DFT results

According to HSE06 on r2SCAN geometries, an In atom (bonded to 7 O; 3.69 Å from the defect) at an O vacancy (charge 0; the missing O was bonded to 1 In and 2 Ga; nearest metals Ga at 1.1 Å, Ga at 1.7 Å, In at 2.6 Å, In at 3.0 Å and Zn at 3.3 Å) in amorphous InGaZnO_x (In/Ga/Zn molar ratio 2/1/1) (remark: such values missed their lab check, which had only other elements; a learned potential made the glass) has a quadrupole coupling C_Q of ¹¹⁵In of 239 MHz. At the LAK on r2SCAN geometries level, an In atom (bonded to 5 O; 3.67 Å from the defect) at an O vacancy (charge +2; the missing O was bonded to 1 In and 2 Ga; nearest metals Ga at 2.1 Å, Ga at 2.2 Å, In at 2.9 Å, In at 3.3 Å and Ga at 3.4 Å) in In-Ga-O in the amorphous phase (In:Ga at. ratio 1:2) (remark: such values missed their lab check, which had only other elements; a learned potential made the glass) shows a quadrupole coupling C_Q of ¹¹⁵In of 310 MHz. At the r²SCAN level, an In atom (bonded to 5 O; 3.92 Å from the defect) at interstitial H (charge -1; as H on metal; nearest metals In at 1.8 Å, In at 1.9 Å, In at 2.1 Å, Zn at 3.1 Å and In at 3.4 Å) in In-Zn-O in the amorphous phase (In:Zn at. ratio 5:1) (remark: such values missed their lab check, which had only other elements; a learned potential made the glass; the structure isn't a minimum in HSE06; usually not the lowest form at this charge) shows a quadrupole coupling C_Q of ¹¹⁵In of -285 MHz and a field-gradient asymmetry η of 0.21. At the r2SCAN with semicore states level, an In atom (bonded to 6 O at 2.10 to 2.32 Å) in amorphous InGaZnO_x (In/Ga/Zn molar ratio 10/1/1) (defect-free, quenched sample 6) (remark: such values missed their lab check, which had only other elements; a learned potential made the glass) shows a quadrupole coupling C_Q of ¹¹⁵In of 231 MHz. At the LAK on r2SCAN geometries level, an In atom (with a share of the trapped electrons; neighbours O at 2.14, 2.22, 2.27 and 2.36 Å; nearest metal In at 2.84 Å; 1.84 Å from the defect) at an O vacancy holding one H (charge -1; as H on metal; the missing O was bonded to 2 In and 1 Ga; nearest metals In at 1.8 Å, In at 1.8 Å, Ga at 2.1 Å, In at 3.1 Å and Ga at 3.2 Å) in amorphous InGaZnO_x (In/Ga/Zn molar ratio 4/2/3) (remark: such values missed their lab check, which had only other elements; a learned potential made the glass; it may ionize in a larger cell; metals trap two of the electrons, and in HSE06 such forms are almost never as stable as charge +1; the sign means little, as η is near 1) shows a quadrupole coupling C_Q of ¹¹⁵In of 210 MHz and a field-gradient asymmetry η of 0.97. At the r2SCAN with semicore states level, an In atom (bonded to 6 O at 2.10 to 2.31 Å) in In-Zn-O in the amorphous phase (In:Zn at. ratio 2:1) (defect-free, quenched sample 5) (remark: such values missed their lab check, which had only other elements; a learned potential made the glass) shows a quadrupole coupling C_Q of ¹¹⁵In of 159 MHz. According to LAK on r2SCAN geometries, an In atom (bonded to 6 O; 3.82 Å from the defect) at an O vacancy (charge +2; the missing O was bonded to 3 In and 1 Zn; nearest metals In at 2.3 Å, In at 2.3 Å, Zn at 2.5 Å, In at 2.5 Å and Ga at 3.4 Å) in amorphous InGaZnO_x (In/Ga/Zn molar ratio 3/2/1) (remark: such values missed their lab check, which had only other elements; a learned potential made the glass; includes a lasting rearrangement of the glass) has a quadrupole coupling C_Q of ¹¹⁵In of -103 MHz. At the LAK on r2SCAN geometries level, an In atom (bonded to 5 O at 2.05 to 2.37 Å) in amorphous InGaZnO4 generated with a cooling rate of 3 K/ps (defect-free, quenched sample 6) (remark: such values missed their lab check, which had only other elements; a learned potential made the glass) shows a quadrupole coupling C_Q of ¹¹⁵In of -257 MHz. At the r²SCAN level, an In atom (bonded to 6 O; to 5 O without the defect; 2.97 Å from the defect) at an O vacancy (charge +2; the missing O was bonded to 3 In; nearest metals In at 2.1 Å, In at 2.3 Å, In at 2.4 Å, In at 3.0 Å and In at 3.2 Å) in amorphous InGaZnO_x (In/Ga/Zn molar ratio 5/1/6) (remark: such values missed their lab check, which had only other elements; a learned potential made the glass) shows a quadrupole coupling C_Q of ¹¹⁵In of -328 MHz and a field-gradient asymmetry η of 0.71. At the LAK on r2SCAN geometries level, an In atom (bonded to 6 O; to 7 O without the defect; 2.59 Å from the defect) at an O vacancy (charge +2; the missing O was bonded to 2 In and 2 Ga; nearest metals Ga at 2.0 Å, Ga at 2.1 Å, In at 2.6 Å, In at 2.7 Å and In at 3.6 Å) in In-Ga-O in the amorphous phase (In:Ga at. ratio 3:1) (remark: such values missed their lab check, which had only other elements; a learned potential made the glass) shows a quadrupole coupling C_Q of ¹¹⁵In of 204 MHz. According to HSE06 on r2SCAN geometries, an In atom (bonded to 6 O; 3.96 Å from the defect) at interstitial H (charge -1; as H on metal; nearest metals Zn at 1.7 Å, In at 1.9 Å, In at 2.2 Å, In at 2.8 Å and In at 3.2 Å) in amorphous In-Ga-Zn oxide (In:Ga:Zn = 3:1:2) (remark: such values missed their lab check, which had only other elements; a learned potential made the glass; usually not the lowest form at this charge; the sign means little, as η is near 1) has a quadrupole coupling C_Q of ¹¹⁵In of 138 MHz. According to HSE06 on r2SCAN geometries, an In atom (bonded to 5 O; to 6 O without the defect; 2.61 Å from the defect) at an O vacancy (charge +2; the missing O was bonded to 2 In, 1 Ga and 1 Zn; nearest metals Ga at 1.6 Å, Zn at 2.1 Å, In at 2.6 Å, In at 2.8 Å and Zn at 3.4 Å) in amorphous InGaZnO_x (In/Ga/Zn molar ratio 2/1/2) (remark: such values missed their lab check, which had only other elements; a learned potential made the glass) has a quadrupole coupling C_Q of ¹¹⁵In of -233 MHz.